{"formula": "orthorhombic RuNi2Si6", "sg": "Immm", "case": "Si_{Ni}×, calculated in a cell of 36 atoms", "xc": "DFT-PBEsol", "density of states N(E) averaged over approximately EF ± 0.4 eV [states/eV per atom]": 0.227}
{"formula": "rhombohedral Sn4PbS3Te2", "sg": "R3m", "xc": "DFT-PBEsol", "remark": "doubtful: it includes the strain energy of another functional's geometry", "heat of formation [eV/atom]": -0.39}
{"formula": "orthorhombic ordered Sn0.5Ge0.5O2", "sg": "Pnc2", "xc": "HSE06@PBE", "calculated largest Eg near the Fermi energy [eV]": 2.684, "calculated gap between the highest occupied and lowest unoccupied levels [eV]": 2.684}
{"formula": "hexagonal TaSiC2(11-20) surface", "sg": "P63mc", "case": "4.8 Å slab", "xc": "DFT-PBEsol", "E_surf [J/m^2]": 2.01}
{"formula": "CrNbO4", "sg": "I41md", "xc": "DFT-PBE", "magnetic moment [μB/atom]": 0.50}
{"formula": "cubic Ba2ZrTiO6", "sg": "Fm-3m", "case": "vanadium at the Zr position, 1 out of 4", "xc": "DFT-PBE", "cell spin magnetic moment [Bohr magnetons]": 1, "largest on-site spin moment [Bohr magnetons]": 0.807}
{"formula": "trigonal ordered Cd0.5Hg0.5Te", "sg": "P3m1", "case": "V_{Te}× (next to 3 Cd and 1 Hg), 36-site supercell, all Δμ = 0 relative to the elemental phases", "xc": "r2SCAN+rVV10", "remark": "doubtful: it includes the strain energy of another functional's geometry", "formation enthalpy [eV]": 1.87}
{"formula": "Zn3Al5", "sg": "P2/m", "case": "Mg substituting for Zn (next to 8 Al and 4 Zn), 1 in 12", "xc": "DFT-r2SCAN", "remark": "doubtful", "ΔE_sub [eV]": -0.05}